Computed values

Calculations on a Zn atom (bonded to 4 O; 3.24 Å from the defect) at an O vacancy holding two H (charge 0; as two H on metals; the missing O was bonded to 2 In and 2 Zn; nearest metals Zn at 1.9 Å, In at 2.4 Å, Zn at 2.6 Å, In at 2.8 Å and Zn at 3.0 Å) in amorphous In-Zn-O with In:Zn = 1:2 with LAK on r²SCAN geometries (remark: such values missed their lab check; a learned potential made the glass) yield a ⁶⁷Zn NMR quadrupolar coupling parameter C_Q of 23.8 MHz.

With r²SCAN, we obtain for a Zn atom (bonded to 4 O; 2.75 Å from the defect) at interstitial H (charge -1; as a hydroxyl; nearest metals In at 2.5 Å, Zn at 2.7 Å, Zn at 2.7 Å, In at 3.6 Å and Ga at 3.6 Å) in low-density a-InGaZnO4 (ρ = 4.75 g/cm³) (remark: such values missed their lab check; a learned potential made the glass; metals trap two of the electrons, and in HSE06 such forms are almost never as stable as charge +1) a ⁶⁷Zn NMR quadrupolar coupling parameter C_Q of 35.3 MHz and an EFG tensor asymmetry of 0.75.

Calculations on a Zn atom (bonded to 4 O at 1.89 to 2.10 Å) (the lower in coupling of 2 such) in amorphous In-Ga-Zn-O (In:Ga:Zn = 1:3:6) (pristine, quenched model 8) with r²SCAN (remark: such values missed their lab check; a learned potential made the glass) yield a ⁶⁷Zn NMR quadrupolar coupling parameter C_Q of -18.9 MHz and an EFG tensor asymmetry of 0.64.

Calculations on a Zn atom (bonded to 4 O at 1.95 to 2.00 Å) in amorphous In-Ga-Zn-O (In:Ga:Zn = 3:1:1) (pristine, quenched model 6) with r²SCAN (remark: such values missed their lab check; a learned potential made the glass) yield a ⁶⁷Zn NMR quadrupolar coupling parameter C_Q of -15.4 MHz and an EFG tensor asymmetry of 0.60.

With HSE06 on r²SCAN geometries, we obtain for a Zn atom (bonded to 4 O; 2.40 Å from the defect) at an O vacancy holding two H (charge +2; as one H on metal and a hydroxyl; the missing O was bonded to 2 Ga and 1 Zn; nearest metals Ga at 1.7 Å, Ga at 1.9 Å, Zn at 2.3 Å, Zn at 2.7 Å and Ga at 3.4 Å) in amorphous Ga-Zn oxide (Ga:Zn = 1:1) (remark: such values missed their lab check; a learned potential made the glass) a ⁶⁷Zn NMR quadrupolar coupling parameter C_Q of 18.4 MHz.

Calculations on a Zn atom (bonded to 4 O; 3.92 Å from the defect) at interstitial H (charge -1; as H on metal; nearest metals In at 1.8 Å, Ga at 1.9 Å, Ga at 2.7 Å, Ga at 3.2 Å and In at 3.2 Å) in amorphous In-Ga-Zn-O (In:Ga:Zn = 2:1:1) with HSE06 on r²SCAN geometries (remark: such values missed their lab check; a learned potential made the glass; the structure isn't a minimum in HSE06; usually not the lowest form at this charge; includes a lasting rearrangement of the glass) yield a ⁶⁷Zn NMR quadrupolar coupling parameter C_Q of -23.1 MHz.

With r²SCAN, we obtain for a Zn atom (bonded to 4 O; 3.19 Å from the defect) at interstitial H (charge -1; as H on metal; nearest metals In at 1.8 Å, Zn at 2.5 Å, Zn at 2.6 Å, Zn at 2.7 Å and Zn at 3.2 Å) in amorphous In-Zn-O with In:Zn = 1:3 (remark: such values missed their lab check; a learned potential made the glass; usually not the lowest form at this charge) a ⁶⁷Zn NMR quadrupolar coupling parameter C_Q of -24.2 MHz and an EFG tensor asymmetry of 0.64.

With LAK on r²SCAN geometries, we obtain for a Zn atom (neighbours O at 1.81, 1.86 and 2.01 Å; nearest metal In at 2.82 Å; 2.73 Å from the defect) at an O vacancy (charge +2; the missing O was bonded to 1 Ga and 2 Zn; nearest metals Zn at 2.0 Å, Ga at 2.4 Å, Zn at 2.7 Å, Zn at 2.8 Å and Ga at 3.3 Å) in amorphous In-Ga-Zn-O (In:Ga:Zn = 2:1:3) (remark: such values missed their lab check; a learned potential made the glass; includes a lasting rearrangement of the glass; the sign means little, as η is near 1) a ⁶⁷Zn NMR quadrupolar coupling parameter C_Q of 47.6 MHz and an EFG tensor asymmetry of 0.93.

With HSE06 on r²SCAN geometries, we obtain for a Zn atom (bonded to 4 O; 3.79 Å from the defect) at an O vacancy (charge +2; the missing O was bonded to 2 In and 2 Zn; nearest metals Zn at 2.3 Å, In at 2.3 Å, In at 2.4 Å, Zn at 2.9 Å and Zn at 3.2 Å) in amorphous In-Ga-Zn-O (In:Ga:Zn = 1:1:2) (remark: such values missed their lab check; a learned potential made the glass; includes a lasting rearrangement of the glass) a ⁶⁷Zn NMR quadrupolar coupling parameter C_Q of -28.2 MHz.

Calculations on a Zn atom (bonded to 4 O at 1.91 to 2.23 Å) in amorphous Ga-Zn-O with Ga:Zn = 1:5 (pristine, quenched model 4) with HSE06 on r²SCAN geometries (remark: such values missed their lab check; a learned potential made the glass) yield a ⁶⁷Zn NMR quadrupolar coupling parameter C_Q of 29.7 MHz.

With HSE06 on r²SCAN geometries, we obtain for a Zn atom (bonded to 4 O; 3.95 Å from the defect) at interstitial H (charge -1; as H on metal; nearest metals Zn at 1.6 Å, In at 1.9 Å, Zn at 2.2 Å, Zn at 3.1 Å and In at 3.2 Å) in amorphous In-Zn-O with In:Zn = 1:5 (remark: such values missed their lab check; a learned potential made the glass; usually not the lowest form at this charge; includes a lasting rearrangement of the glass; the sign means little, as η is near 1) a ⁶⁷Zn NMR quadrupolar coupling parameter C_Q of 23.2 MHz.

With HSE06 on r²SCAN geometries, we obtain for a Zn atom (bonded to 4 O; 2.93 Å from the defect) at interstitial H (charge -1; as H on metal; nearest metals Ga at 1.5 Å, Ga at 2.6 Å, Zn at 2.9 Å, Zn at 3.0 Å and Ga at 3.1 Å) in amorphous Ga-Zn-O with Ga:Zn = 1:2 (remark: such values missed their lab check; a learned potential made the glass; usually not the lowest form at this charge; includes a lasting rearrangement of the glass) a ⁶⁷Zn NMR quadrupolar coupling parameter C_Q of 26.0 MHz.